We ran an optimally tuned hybrid (PBE-based, with a spin-orbit correction) on CdAsP (Pna21) and found that its calculated direct–fundamental bandgap difference (optimally tuned hybrid functional) is 0.12 eV.
We ran an optimally tuned hybrid (PBE-based) on MgSO4 (Cmcm) and found that its calculated direct–fundamental bandgap difference (optimally tuned hybrid functional) is 0.09 eV, its tuned fraction of short-range exact exchange is 37.6 % and its second central moment of the Wannier function used in the tuning procedure is 1.52 Å².
We ran an optimally tuned hybrid (PBE-based, with a spin-orbit correction) on wurtzite-derived MgGeN2 and found that its calculated direct–fundamental bandgap difference (optimally tuned hybrid functional) is 0.00 eV.
We ran an optimally tuned hybrid (PBE-based, with a spin-orbit correction) on orthorhombic AgPS (Pnma, orthorhombic) and found that its calculated direct–fundamental bandgap difference (optimally tuned hybrid functional) is 0.16 eV.
When rhombohedral BaSrO2 (R-3m, rhombohedral) is calculated with an optimally tuned hybrid (PBE-based, with a spin-orbit correction), the calculated direct–fundamental bandgap difference (optimally tuned hybrid functional) is 0.00 eV.
When triclinic Ag9Ge2O8(NO3) (P1, triclinic) is calculated with an optimally tuned hybrid (PBE-based, with a spin-orbit correction), the calculated direct–fundamental bandgap difference (optimally tuned hybrid functional) is 0.12 eV.
When white P (P-1) is calculated with an optimally tuned hybrid (PBE-based), the calculated direct–fundamental bandgap difference (optimally tuned hybrid functional) is 0.03 eV, the tuned fraction of short-range exact exchange is 42.3 % and the second central moment of the Wannier function used in the tuning procedure is 3.67 Å².
When tetragonal Ag2MgSnSe4 (I-42m, tetragonal) is calculated with an optimally tuned hybrid (PBE-based, with a spin-orbit correction), the calculated direct–fundamental bandgap difference (optimally tuned hybrid functional) is 0.00 eV.
We ran an optimally tuned hybrid (PBE-based, with a spin-orbit correction) on monoclinic ThTa2O7 (C2/m, monoclinic) and found that its calculated direct–fundamental bandgap difference (optimally tuned hybrid functional) is 0.00 eV.
When cubic LiZnP (F-43m, cubic) is calculated with an optimally tuned hybrid (PBE-based, with a spin-orbit correction), the calculated direct–fundamental bandgap difference (optimally tuned hybrid functional) is 0.64 eV.
When schafarzikite-type MgSb2O4 is calculated with an optimally tuned hybrid (PBE-based, with a spin-orbit correction), the calculated direct–fundamental bandgap difference (optimally tuned hybrid functional) is 0.00 eV.
We ran an optimally tuned hybrid (PBE-based, with a spin-orbit correction) on α-PbO2-type SnO2 (Pbcn) and found that its calculated direct–fundamental bandgap difference (optimally tuned hybrid functional) is 0.00 eV.
When 3C-SiC (F-43m, cubic) is calculated with an optimally tuned hybrid (PBE-based), the calculated direct–fundamental bandgap difference (optimally tuned hybrid functional) is 3.47 eV, the tuned fraction of short-range exact exchange is 24.1 % and the second central moment of the Wannier function used in the tuning procedure is 2.06 Å².
We ran an optimally tuned hybrid (PBE-based, with a spin-orbit correction) on tetragonal AgCd2AlTe4 (I-42m, tetragonal) and found that its calculated direct–fundamental bandgap difference (optimally tuned hybrid functional) is 0.00 eV.
When spinel ZnSc2S4 is calculated with an optimally tuned hybrid (PBE-based, with a spin-orbit correction), the calculated direct–fundamental bandgap difference (optimally tuned hybrid functional) is 0.00 eV.
When Sr2Bi2O2Te3 (C2/m) is calculated with an optimally tuned hybrid (PBE-based, with a spin-orbit correction), the calculated direct–fundamental bandgap difference (optimally tuned hybrid functional) is 0.00 eV.